Task: estimate the result of a mean-field microkinetic model on RPBE//rev-vdW-DF2 (worse than guessing on published processes) for the thermal ALD cycle Ni(CO)4 → purge → AlI3 → purge → H2 → purge for Ni2Al3 on the Al-terminated (10-11) surface of Ni2Al3 (doses: 10 Pa for 2 s then 100 Pa for 10 s then 100 Pa for 10 s, with 5 s purges) (remark: this model missed its lab check; growth from the precursor alone may be false; the model has no sink for the precursor's carbon, so any that stays limits growth; no growth of Ni2Al3, with solid Al2O3 favoured; that may be false, as this functional puts deposition too far uphill).
Answer: net Al growth per cycle (100 °C) -0.010 atoms/nm² and net Ni growth per cycle (100 °C) 0.012 atoms/nm²

Q: What does a mean-field microkinetic model on r2SCAN+rVV10//rev-vdW-DF2 (worse than guessing on published processes) give for thermal ALD of Al3Ta on Al-terminated Al3Ta(110) from TaCp(CO)4, then Al(CH3CH(CH2)CH3)3 (doses: 10 Pa for 2 s then 100 Pa for 10 s, with 5 s purges) (remark: this model missed its lab check; the model has no sink for the precursor's carbon, so any that stays limits growth; saturation is unsure, as dense layers rebuild the surface; the cycles deposit an excess of the co-reactant's metal; the co-reactant alone keeps depositing its own metal)?
A: The net Al growth per cycle (400 °C) is 2300 atoms/nm².

Task: estimate the result of a mean-field microkinetic model on optB88-vdW//rev-vdW-DF2 (worse than guessing on published processes) for Ru(CO)5/AlH(CH3)2 thermal ALD of RuAl (Ru(CO)5 dosed first) on Al/Ru-terminated RuAl(110) (doses: 10 Pa for 2 s then 100 Pa for 10 s, with 5 s purges) (remark: this model missed its lab check; growth from the precursor alone may be false; the model has no sink for the precursor's carbon, so any that stays limits growth; saturation is unsure, as dense layers rebuild the surface; no growth of RuAl, with solid C favoured; that may be false, as this functional puts deposition too far uphill).
Answer: net Al growth per cycle (100 °C) 0.00 atoms/nm², net Ru growth per cycle (100 °C) 0.00 atoms/nm², net Al growth per cycle (400 °C) 0.00 atoms/nm² and net Ru growth per cycle (400 °C) 0.00 atoms/nm²

Q: What does a mean-field microkinetic model on r2SCAN+rVV10//rev-vdW-DF2 (worse than guessing on published processes) give for thermal ALD of NiAl on Al/Ni-terminated NiAl(110) from Ni(iPr-amd)2, then AlI3, then H2 (doses: 10 Pa for 2 s then 100 Pa for 10 s then 100 Pa for 10 s, with 5 s purges, iPr-amd: N,N'-diisopropylacetamidinate) (remark: this model missed its lab check; the precursor already loosens a ligand as it lands; the model has no sink for the precursor's carbon, so any that stays limits growth; self-limited growth, off the film's composition)?
A: The net Al growth per cycle (400 °C) is 1.4 atoms/nm² and the net Ni growth per cycle (400 °C) is 2.3 atoms/nm².

Task: estimate the result of a mean-field microkinetic model on optB88-vdW//rev-vdW-DF2 (worse than guessing on published processes) for thermal ALD of CoAl on Al/Co-terminated CoAl(110) from Co(EtCp)2, then AlH(CH3)2 (doses: 10 Pa for 2 s then 100 Pa for 10 s, with 5 s purges) (remark: this model missed its lab check; the model has no sink for the precursor's carbon, so any that stays limits growth; no growth of CoAl, with solid C favoured; that may be false, as this functional puts deposition too far uphill; the co-reactant alone keeps depositing its own metal; not yet steady).
Answer: net Al growth per cycle (200 °C) 0.061 atoms/nm²

Q: What does a mean-field microkinetic model on rev-vdW-DF2 (worse than guessing on published processes) give for thermal ALD of CuAl2 on Al/Cu-terminated θ-CuAl2(101) from [CuCl]3, then AlCl3, then H2 (doses: 10 Pa for 2 s then 100 Pa for 10 s then 100 Pa for 10 s, with 5 s purges) (remark: this model missed its lab check; growth may be false or begin too cold, as the functionals may put it too far downhill; growth from the precursor alone may be false; saturation is unsure, as dense layers rebuild the surface; no growth of CuAl2)?
A: The net Al growth per cycle (100 °C) is 0.00 atoms/nm² and the net Cu growth per cycle (100 °C) is 0.012 atoms/nm².